Simulation summary

crystal & case & method & remark & impurity segregation energy with respect to a substitutional lattice site in bulk MoSi2 (negative if bound) [eV] \\
\hline
MoSi2 (C11b), (114)[1-10] symmetric tilt GB, W on Mo site & segregation site: most compressed Mo, boundary area per solute atom = 0.81 nm² & r²SCAN & not checked against measurements & 0.02 \\